Computed values

According to r²SCAN, BiPd4Mn in C2/m has an elastic stiffness constant C11 of 198 GPa, an elastic stiffness constant C12 of 127 GPa, an elastic stiffness constant C13 of 87.8 GPa, an elastic stiffness constant C22 of 186 GPa, an elastic stiffness constant C23 of 112 GPa and an elastic stiffness constant C33 of 200 GPa.

At the r²SCAN level, Ba2Pt6ZnGe in C2/m shows an elastic stiffness constant C46 of -9.2 GPa.

At the r²SCAN level, Sn4Mg2Ca3 in C2/m shows an elastic stiffness constant C46 of -0.3 GPa.

At the r²SCAN level, Al5GaRu6 in Immm shows an elastic stiffness constant C44 of 136 GPa, an elastic stiffness constant C55 of 90.9 GPa and an elastic stiffness constant C66 of 136 GPa.

According to r²SCAN, PdMnS2 in R-3m has an elastic stiffness constant C11 of 92.4 GPa, an elastic stiffness constant C12 of 26.7 GPa, an elastic stiffness constant C13 of 46.3 GPa, an elastic stiffness constant C33 of 301 GPa, an elastic stiffness constant C44 of 13.3 GPa and an elastic stiffness constant C14 of 2.1 GPa.

According to r²SCAN, Co5NiAl6 in Cmmm has an elastic stiffness constant C11 of 364 GPa, an elastic stiffness constant C12 of 44.8 GPa, an elastic stiffness constant C13 of 116 GPa, an elastic stiffness constant C22 of 363 GPa, an elastic stiffness constant C23 of 115 GPa and an elastic stiffness constant C33 of 321 GPa.

At the r²SCAN level, Ta2Ca3O8 in Cmce shows an elastic stiffness constant C44 of 26.5 GPa, an elastic stiffness constant C55 of 44.4 GPa and an elastic stiffness constant C66 of 48.8 GPa.

At the r²SCAN+rVV10 level, BaTm2Te4 in Pnma shows an elastic stiffness constant C44 of 30.3 GPa, an elastic stiffness constant C55 of 20.3 GPa and an elastic stiffness constant C66 of 25.0 GPa.